Calculated properties

At the HSE06 level, tetragonal ScCd2LiTe4 (I-42m) (remark: doubtful) shows a hole mass (harmonic mean over directions) of 0.756 m_e.
According to AK13, orthorhombic Li12As2BiP (Imm2) (under uniaxial strain of -3.6% in the [010] direction) (remark: doubtful) has a hole mass (harmonic mean over directions) of 0.531 m_e.
At the PBEsol level, orthorhombic MnMg2Se3 (Imm2) (remark: doubtful) shows a hole mass (harmonic mean over directions) of 0.436 m_e.
According to r²SCAN, SO2 (Aea2) (at 3 GPa) has a hole mass (harmonic mean over directions) of 1.593 m_e.
According to HSE06, tetragonal K2GeClBr5 (I4mm) (remark: doubtful) has a hole mass (harmonic mean over directions) of 1.122 m_e.
According to r²SCAN, monoclinic Cd2ZnBe2SSe4 (Cc) (ordered, space group P1, 58% unlike pairs) has a hole mass (harmonic mean over directions) of 0.736 m_e and an energy relative to the Cm order with 42% unlike pairs of -0.749 meV/atom.
At the PBEsol level, rhombohedral Zn2Be2MgS5 (R3m) (ε_biax = -1% in the (10-10) plane) shows a hole mass (harmonic mean over directions) of 0.537 m_e, an energy relative to the unstrained cell of 1.806 meV/atom and a mean in-plane stress, positive in tension of -1.532 GPa.
According to r2SCAN+D3(BJ), rhombohedral Bi2SbGaS6 (R3m) has a hole mass (harmonic mean over directions) of 1.051 m_e.
According to PBEsol, rhombohedral B4P3As (R3m) has a hole mass (harmonic mean over directions) of 0.274 m_e, a shear modulus (Hill average) of 153.2 GPa, a Young's modulus (Hill average) of 349.2 GPa, an elastic constant C11 of 379.7 GPa and an elastic constant C12 of 61.60 GPa.
According to AM05, tetragonal AlNa2H5 (P4/mmm) has a hole mass (harmonic mean over directions) of 0.942 m_e.
At the PBEsol level, SrMg2P2O8 (R-3) (remark: doubtful) shows a hole mass (harmonic mean over directions) of 2.281 m_e.
At the r²SCAN level, NaTaF6 (P42/mcm) (+6.75% shear strain between [001] and [110]) shows a hole mass (harmonic mean over directions) of 4.638 m_e, an energy relative to the unstrained cell of 0.670 meV/atom and a shear stress of 0.310 GPa.
At the r²SCAN level, keatite (silica) (under uniaxial strain of +1.5% in the [001] direction) (remark: doubtful) shows a hole mass (harmonic mean over directions) of 2.873 m_e.
At the LDA level, tetragonal Cs2MnBr4 (cesium tetrabromomanganate(II)) (I4/mmm) (remark: not the ground state) shows a hole mass (harmonic mean over directions) of 0.514 m_e and a largest spin moment on one atom of 4.294 μB.
According to PBEsol, triclinic KB3S5 (P1) (remark: doubtful) has a hole mass (harmonic mean over directions) of 4.204 m_e.
At the rev-vdW-DF2 level, monoclinic Hf2Te3SCl4 (Cm) shows a hole mass (harmonic mean over directions) of 0.689 m_e.
At the rVV10 level, triclinic C6H6N4O2 (P-1) ((100) plane strained biaxially by +2%, remaining dimensions unchanged) (remark: doubtful) shows a hole mass (harmonic mean over directions) of 4.849 m_e.
According to r2SCAN+rVV10, triclinic C4H12P10S8 (P-1) (at a pressure of 2 GPa) has a hole mass (harmonic mean over directions) of 0.671 m_e.
According to LDA, Hf2ZrGeO8 (P-42m) (remark: doubtful) has a hole mass (harmonic mean over directions) of 2.610 m_e.
According to LDA, LaHfSbO6 (P312) (remark: doubtful) has a hole mass (harmonic mean over directions) of 7.702 m_e.
At the HISS+SOC level, C7H5P (Pc) (remark: doubtful) shows a hole mass (harmonic mean over directions) of 2.263 m_e.
According to r²SCAN, monoclinic Zn2Mg2HgSeTe4 (Cm) (ε_biax = +1% in the (010) plane) has a hole mass (harmonic mean over directions) of 0.249 m_e, an energy relative to the unstrained cell of 1.482 meV/atom and a mean in-plane stress, positive in tension of 0.787 GPa.
According to PBEsol, rhombohedral AlGa2B2N5 (R3m) (at a pressure of 6 GPa) has a hole mass (harmonic mean over directions) of 0.730 m_e.
According to rVV10, monoclinic C8H8Br4 (P2_1/c) (at a pressure of 2 GPa) has a hole mass (harmonic mean over directions) of 1.298 m_e.
According to LDA, orthorhombic SeO2 (selenium dioxide) (Pmc2_1) (ε_biax = -2% in the (010) plane) has a hole mass (harmonic mean over directions) of 2.273 m_e, an energy relative to the unstrained cell of 2.932 meV/atom and a mean in-plane stress, positive in tension of -1.678 GPa.
According to PBEsol, AgBC4N4 (P-43m) (remark: doubtful) has a hole mass (harmonic mean over directions) of 3.956 m_e.
At the PBEsol level, monoclinic GaLuCl6 (C2) shows a hole mass (harmonic mean over directions) of 1.862 m_e.
According to r²SCAN, tetragonal ZnMg4SeTe4 (I-4m2) has a hole mass (harmonic mean over directions) of 0.497 m_e.
At the HSE06 level, tetragonal AuLiSr2O4 (P4/mmm) (remark: doubtful: two programs disagree under PBEsol) shows a hole mass (harmonic mean over directions) of 1.336 m_e.
At the PBEsol level, tetragonal In2Sr3O6 (I4/mmm) (ε_biax = +1.5% in the (001) plane) shows a hole mass (harmonic mean over directions) of 0.889 m_e, an energy relative to the unstrained cell of 4.688 meV/atom and a mean in-plane stress, positive in tension of 3.330 GPa.
According to r²SCAN, vacancy-ordered double perovskite rubidium hexachloroplatinate (Fm-3m) has a hole mass (harmonic mean over directions) of 2.770 m_e.
According to LDA, trigonal ZrSnTi2S8 (P3m1) (remark: doubtful: the gap is so narrow that the bands may be inverted) has a hole mass (harmonic mean over directions) of 0.828 m_e.